compound & space group & case & theory & remark & ZPE-uncorrected E_bind(H_i–vacancy) with attraction taken as positive [eV] & trapping energy of interstitial hydrogen at the vacancy (positive if trapping is favourable, including r2SCAN zero-point energy) [eV] \\
\hline
titanium tantalum nitride TiTaN₂ & I4₁/amd & H bound to the Ti vacancy, H next to 1 N, host N displaced off the lattice sites & RPBE on rescaled r2SCAN geometries & not checked against measurements; the real crystal is probably full of vacancies, unlike this ideal one & 1.15 & 1.10 \\